Computed values

Within DFT (LDA), the MgAl (001) surface (Fd-3m, no. 227) (10.6-Å-thick slab) (remark: doubtful: the k-mesh, or the interpolation on it, may be too coarse) is found to have a work function Φ of 4.1 eV. Within DFT (LDA), the VTaO4 (100) surface (Cmmm, no. 65) (9.9-Å-thick slab) is found to have a work function Φ of 4.5 eV. the WC-type TaC (11-20) surface (P-6m2, no. 187) (9.1-Å-thick slab) was studied in DFT (LDA), where its work function Φ equals 4.4 eV. Experiment gives TaC (Fm-3m) a work function of 3.7 eV (in vacuum, approximate). A (111) slab of In (approximately 10 Å thick, with Sr on the outermost In sites) was studied in DFT (r2SCAN), where its work function Φ equals 2.4 eV. The (001) surface of PtS2 (Pnnm) (9.2 Å film) was studied in revPBE, where its work function Φ equals 4.9 eV. the Ta2Nb2C3 (11-20) surface (R3m, no. 160) (4.7-Å-thick slab) was studied in DFT-PBEsol, where its work function Φ equals 3.9 eV. the TaWMo2 (110) surface (Fm-3m, no. 225) (4.5-Å-thick slab) was studied in DFT-PBEsol, where its work function Φ equals 4.5 eV. Within DFT-PBE, the PtNiAl2 (100) surface (Pmn21, no. 31) (8.3-Å-thick slab) is found to have a work function Φ of 4.7 eV. Within DFT (r2SCAN), the (001) surface of Ta2TiC3 (Immm) (9.4 Å film) is found to have a work function Φ of 4.1 eV. The (100) surface of RuCuAl4 (P21/m) (4.1 Å film) was studied in DFT-PBE, where its work function Φ equals 4.2 eV. the orthorhombic Ni2Si (010) surface (7.4-Å-thick slab) was studied in DFT-PBEsol, where its work function Φ equals 5.0 eV. Experiment gives Ni2Si (Pnma) a work function of 4.9 eV. the orthorhombic NiGe (110) surface (8.7-Å-thick slab) was studied in DFT (r2SCAN), where its work function Φ equals 4.6 eV. The (100) surface of WGeSi (I4mm) (8.1 Å film) was studied in DFT-PBE, where its work function Φ equals 4.8 eV. Within r2SCAN+SOC, a (001) slab of Au2Al (approximately 9 Å thick, with Hg on the outermost Au sites) is found to have a work function Φ of 4.7 eV. the HfNbCN (11-20) surface (R3m, no. 160) (4.8-Å-thick slab) was studied in DFT-PBE, where its work function Φ equals 3.7 eV. the IrCoSi2 (001) surface (P21, no. 4) (9.2-Å-thick slab) was studied in DFT-PBEsol, where its work function Φ equals 4.7 eV.